When gaseous GaHMeCl⁺ (doublet, cation of: chlorohydrido(methyl)gallium) is calculated with ωB97X-D3(BJ), the Hirshfeld spin population on the methyl ligand is 0.69 and the Hirshfeld spin population on the Cl atom is 0.08.